With MACE-MPA-0 (machine-learned potential), we obtain for SnSiO<sub>4</sub> in No. 65 (+3% shear strain between [010] and [100]) a strain energy per atom of 2.072 meV per atom and a shear stress τ of 2.158 GPa.

Calculations on TiWN in No. 8 (-1.5% biaxial strain in the (001) plane) with PET-OMAD-S (machine-learned potential) yield a strain energy per atom of 5.880 meV per atom and a mean in-plane stress (negative in compression) of -5.455 GPa.

Calculations on AgBiS2 in R-3m (+2.4% uniaxial strain along [11-20]) with PBEsol yield a strain energy per atom of 2.471 meV per atom and a uniaxial stress (tension positive) of 1.565 GPa.

Calculations on Mo<sub>7</sub>W in No. 229 (-2% uniaxial strain along [001]) with PBEsol yield a strain energy per atom of 8.715 meV per atom and a uniaxial stress (tension positive) of -8.784 GPa.

With MACE-MPA-0 (machine-learned potential), we obtain for MgB2H8 in P42nm (+1% biaxial strain in the (100) plane, other dimensions held) a strain energy per atom of 0.402 meV per atom and a mean in-plane stress (negative in compression) of 0.703 GPa.

With PET-OMat-S (machine-learned potential), we obtain for Ti<sub>4</sub>Ni<sub>3</sub>P<sub>8</sub> in No. 115 (-2.4% biaxial strain in the (001) plane, other dimensions held) a strain energy per atom of 16.81 meV per atom and a mean in-plane stress (negative in compression) of -8.832 GPa.

Calculations on InGa<sub>4</sub>AlN<sub>6</sub> in No. 8 (+2% uniaxial strain along [100], other dimensions held) with MACE-MPA-0 (machine-learned potential) yield a strain energy per atom of 4.357 meV per atom and a uniaxial stress (tension positive) of 5.681 GPa.

Calculations on Y<sub>3</sub>Sc<sub>2</sub>InN<sub>6</sub> in No. 10 (-1.5% uniaxial strain along [100]) with PET-OMat-S+D3(BJ) (machine-learned potential) yield a strain energy per atom of 2.633 meV per atom and a uniaxial stress (tension positive) of -4.264 GPa.

With PBEsol, we obtain for AlBN<sub>2</sub> in No. 160 (-2% biaxial strain in the (0001) plane) a strain energy per atom of 12.66 meV per atom and a mean in-plane stress (negative in compression) of -12.61 GPa.

With bond-order (force field), we obtain for ZnCdTe<sub>2</sub> in No. 156 (-2.25% uniaxial strain along [11-20], other dimensions held) a strain energy per atom of 2.037 meV per atom and a uniaxial stress (tension positive) of -1.203 GPa.

With r2SCAN, we obtain for alpha-Si<sub>3</sub>N<sub>4</sub> (-3% uniaxial strain along [1-100]) a strain energy per atom of 10.78 meV per atom and a uniaxial stress (tension positive) of -10.79 GPa.

Calculations on CrTiNbN<sub>3</sub> in No. 164 (+3.6% uniaxial strain along [0001], other dimensions held) with PBEsol (remark: doubtful) yield a strain energy per atom of 14.46 meV per atom.